Simulation summary

Q: What does HSE06+D3 give for TlPb2Br5 (I4/mcm)?
A: The formation energy is -0.99 eV/atom.

Q: What does r2SCAN give for PrThB4C4 (P4/m)?
A: The formation energy is -0.47 eV/atom.

Q: What does r2SCAN give for rhombohedral Fe1 H6 K3 Li1 (No. 166)?
A: The formation energy is -0.21 eV/atom.

Task: estimate the r2SCAN result for ScHO (R-3m).
Answer: formation energy -2.36 eV/atom

Q: What does r2SCAN give for cubic Nb6 Si1 Te1 (No. 200)?
A: The formation energy is -0.34 eV/atom.

Task: estimate the r2SCAN result for tetragonal As3 Cd2 K1 Mg2 (No. 115).
Answer: formation energy -0.57 eV/atom

Task: estimate the r2SCAN result for orthorhombic Sn1 Sr1 (No. 63).
Answer: formation energy -0.80 eV/atom

Q: What does r2SCAN give for hexagonal Hg1 Li1 Mg1 (No. 194)?
A: The formation energy is -0.31 eV/atom.

Q: What does r2SCAN give for tetragonal C4 Ca1 N4 S4 Zn1 (No. 82)?
A: The formation energy is -0.21 eV/atom.

Q: What does r²SCAN+rVV10 give for Cs4Sn2Te7 (C2/c)?
A: The formation energy is -0.82 eV/atom.

Q: What does vdW-DF-cx give for Ge5Te4I2 (C2)?
A: The formation energy is -0.15 eV/atom.

Task: estimate the r2SCAN result for orthorhombic Be1 Ge1 O4 Zn1 (No. 62).
Answer: formation energy -2.08 eV/atom

Q: What does r²SCAN+rVV10 give for trigonal Ba1 Bi1 In1 (No. 164)?
A: The formation energy is -0.76 eV/atom.

Task: estimate the r²SCAN+rVV10 result for orthorhombic germanium dioxide (No. 40).
Answer: formation energy -1.76 eV/atom
As measured, GeO2 (phase not stated) has a formation enthalpy of -129.2 kcal/mol (298 K, apparently amorphous form, calorimetry).

Task: estimate the r2SCAN result for Ca4HF7 (Pm).
Answer: formation energy -3.76 eV/atom

Task: estimate the PBEsol result for CaTe3 (Im-3m).
Answer: formation energy -0.74 eV/atom

Q: What does r2SCAN give for rhombohedral Sn2 Sr1 (No. 166)?
A: The formation energy is -0.60 eV/atom.

Q: What does r2SCAN give for TlSnTeBr (Pmm2)?
A: The formation energy is -0.53 eV/atom.

Q: What does r2SCAN give for tetragonal H4 Ir1 Ra2 (No. 136)?
A: The formation energy is -0.54 eV/atom.

Q: What does HSE06 give for tetragonal Hg1 I4 Na2 (No. 115)?
A: The formation energy is -0.96 eV/atom.

Task: estimate the r²SCAN+rVV10 result for trigonal B2 Hf2 Hg1 Te1 (No. 164).
Answer: formation energy -0.67 eV/atom

Q: What does r2SCAN give for monoclinic B3 Ca4 Li1 O9 (No. 9)?
A: The formation energy is -3.02 eV/atom.

Q: What does vdW-DF3-opt2 give for monoclinic Cs1 K1 O1 (No. 12)?
A: The formation energy is -1.15 eV/atom.

Task: estimate the r²SCAN+rVV10 result for monoclinic Br1 Cl2 Ge1 Tl1 (No. 8).
Answer: formation energy -0.94 eV/atom

Q: What does r2SCAN give for orthorhombic O5 Sc2 Zr1 (No. 63)?
A: The formation energy is -3.79 eV/atom.

Task: estimate the r²SCAN+rVV10 result for LaAlH6 (R-3m).
Answer: formation energy -0.44 eV/atom

Task: estimate the HSE06 result for trigonal barium antimonate (No. 162).
Answer: formation energy -1.93 eV/atom

Task: estimate the r²SCAN+rVV10 result for hexagonal Bi1 O12 Re3 (No. 176).
Answer: formation energy -1.69 eV/atom

Q: What does HSE06 give for trigonal Pb1 Pt1 Se2 (No. 164)?
A: The formation energy is -0.47 eV/atom.

Task: estimate the r2SCAN result for tetragonal Au2 Nb3 (No. 139).
Answer: formation energy -0.19 eV/atom

Task: estimate the r2SCAN result for orthorhombic Al1 Ho2 Si2 (No. 71).
Answer: formation energy -0.77 eV/atom

Q: What does r2SCAN give for orthorhombic Ca2 Pt1 (No. 62)?
A: The formation energy is -0.81 eV/atom.